We ran rev-vdW-DF2 on the band of the O-H stretch of weakly hydrogen-bonded OH bonded to Si (the lower in wavenumber of 2 such; 4 modes per cell) at the reacting site before the step O-H* + MoOCl4 → O-MoOCl3* + HCl on hydroxylated (101) face of α-cristobalite SiO2 with 4.9 OH nm⁻² present as single silanols (1.6 nm² surface cell) (remark: such values missed their lab check in r2SCAN+rVV10) and found that its mean harmonic wavenumber weighted by IR intensity is 3538 cm-1.